Calculated properties

formula, symmetry, case, theory, remark, result
Mg2Ni3In3, P63/mcm, -, DFT-HSE06, -, DOS within ~0.4 eV of E_F 0.265 states/eV per atom
rubidium chromium selenide (RbCrSe2), #160, "(11-20) surface, 3.8 Å thick film", SCAN+rVV10, doubtful: it includes the strain energy of another functional's geometry, surface energy per unit area 0.42 J/m²
magnesium manganese copper sulfide (MgMnCu2S4), #121, -, DFT-r2SCAN, -, E_form -0.81 eV per atom
Co3Ni5 intermetallic, #65, "point defect Al_Ni (site 3 of 3), substitution level 1/20", DFT-PBEsol, -, DOS within ~0.4 eV of E_F 1.236 states/eV per atom; DOS spin polarization near E_F -67.03 %; net spin magnetic moment per cell 30.88 μ_B; maximum atom-resolved spin moment 1.706 μ_B
manganese iron germanide (MnFeGe), #59, "(0 1 0) surface, 7.5 Å thick film", PBEsol+SOC, -, computed bandgap energy 0.00 eV
Zr2MoCu intermetallic, #123, "(1 1 0) surface, 4.7 Å thick film", MGGAC, -, computed bandgap energy 0.00 eV
V2PdAgS4, P-3m1, "neutral Pd-on-Ag antisite, 32-atom cell", v2-sregTM, -, DOS within ~0.4 eV of E_F 0.492 states/eV per atom
CuGeAsSe, R3m, -, optB86b-vdW, -, DOS within ~0.4 eV of E_F 0.195 states/eV per atom
titanium cobalt nickel silicide (TiCo2NiSi2), #31, "point defect Vac_Co^0 (4-fold site), supercell size: 24 atoms, reference: pure elements", DFT-HSE06, doubtful: it includes the strain energy of another functional's geometry, formation energy E_f 0.85 eV
CrPd2Au intermetallic, #123, -, optB86b-vdW, -, magnetization M 0.84 μB per atom
Fe2Pt2PdNi2 intermetallic, #12, "(1 0 0) surface, 8.1 Å thick film", PBEsol+SOC, -, computed bandgap energy 0.00 eV
ytterbium cobalt nickel silicide (Yb2Co3NiSi4), #21, -, DFT-PBEsol, -, mean interatomic distance between cobalt and its 4 nearest neighbouring atoms 2.244 Å